Simulation summary

[HSE] germanium, O interstitial neighboring N at a substitutional site (Oᵢ–N_Ge), at the measured lattice, charge 0, spin 1/2, about C1 symmetry, nucleus: Ge with 4 Ge at 2.45 Å, 4.01 Å from the atom with the most spin (remark: the isotropic part lacks core polarization): isotropic ⁷³Ge hyperfine coupling a = -17.2 MHz, axial ⁷³Ge hyperfine coupling b (A∥ = a + 2b) = -1.94 MHz